DFT results

DFT (r2SCAN) predicts that Ca2MnTiO6 (#14) has a formation energy ΔE_cp relative to the most competing phases of 13 meV per atom and a cohesion energy of 5.95 eV/atom. DFT (r2SCAN) gives Nb11VB23H (#1) a formation energy ΔE_cp relative to the most competing phases of 25 meV per atom and a total density of states (TDOS) at E_F of 0.28 per eV per atom. DFT (r2SCAN) gives Ba4Sr4Y4Al3SiO17N2F (#8) a formation energy ΔE_cp relative to the most competing phases of 50 meV per atom. DFT (r2SCAN) predicts that Y4N2Te3 (#58) has a formation energy ΔE_cp relative to the most competing phases of 80 meV per atom. r2SCAN+rVV10 predicts that Cs3C14 (C2/m) has a formation energy ΔE_cp relative to the most competing phases of 37 meV per atom and a total density of states (TDOS) at E_F of 0.24 per eV per atom. DFT (r2SCAN) predicts that Pt4Cu2ZnAl (#123) has a formation energy ΔE_cp relative to the most competing phases of -10 meV per atom, a cohesion energy of 5.05 eV/atom and a total density of states (TDOS) at E_F of 0.29 per eV per atom. DFT (r2SCAN) gives HgCrO4 (Cmcm) a formation energy ΔE_cp relative to the most competing phases of -20 meV per atom. DFT (r2SCAN) gives Ta49Ni11Si12 (P422) a formation energy ΔE_cp relative to the most competing phases of 33 meV per atom and a total density of states (TDOS) at E_F of 0.61 per eV per atom. r2SCAN+rVV10 predicts that HfZr3TiTcSe12 (P1) has a formation energy ΔE_cp relative to the most competing phases of 56 meV per atom. r2SCAN+rVV10 predicts that NaTl5Sr9O12 (#157) has a formation energy ΔE_cp relative to the most competing phases of 5 meV per atom. DFT (r2SCAN) gives CuMg8Zn6AlSe16 (I-42m) a formation energy ΔE_cp relative to the most competing phases of 31 meV per atom. r2SCAN+rVV10 predicts that TlGeCl3 (#7) has a formation energy ΔE_cp relative to the most competing phases of 22 meV per atom. DFT (r2SCAN) predicts that CaYHf8C3N7 (#10) has a formation energy ΔE_cp relative to the most competing phases of 5 meV per atom. DFT (r2SCAN) predicts that ScPd2Cd (Fm-3m) has a formation energy ΔE_cp relative to the most competing phases of -13 meV per atom and a total density of states (TDOS) at E_F of 0.56 per eV per atom. r2SCAN+rVV10 predicts that Cs2HgSe (#225) (remark: with spin-orbit coupling) has a formation energy ΔE_cp relative to the most competing phases of 55 meV per atom. DFT (r2SCAN) predicts that Cu2ZnMo2O8 (P21/c) has a formation energy ΔE_cp relative to the most competing phases of 56 meV per atom.